First-principles data

## elementary step SiH₂F₂* + * → SiHF₂* + H* on tetragonal MoSi₂(112) with Si termination
rev-vdW-DF2 results
remark: this method missed its lab check; the barrier may be too low, as DFT didn't follow the whole path
forward barrier E_a,fwd, referenced to the adsorbed reactant: 0.40 eV
apparent activation energy relative to the gas-phase reactant: 0.16 eV

## β-Si3N4 (space group P63/m), Ti on Si's site, net spin 1 μB at charge -1 and 2 μB at charge -2
HISS results
remark: such values missed their lab check
Franck–Condon energy E_FC in final charge state -1, from the ground-state geometry of initial charge state -2: 0.84 eV
mean number of phonons emitted (Huang–Rhys factor) on relaxing in charge state -1 from the charge -2 geometry: 15
effective vibrational quantum ħΩ at charge -1 along the generalized coordinate Q between charge states -1 and -2: 48 meV
Franck–Condon energy E_FC in final charge state -2, from the ground-state geometry of initial charge state -1: 0.81 eV
mean number of phonons emitted (Huang–Rhys factor) on relaxing in charge state -2 from the charge -1 geometry: 15
effective vibrational quantum ħΩ at charge -2 along the generalized coordinate Q between charge states -1 and -2: 46 meV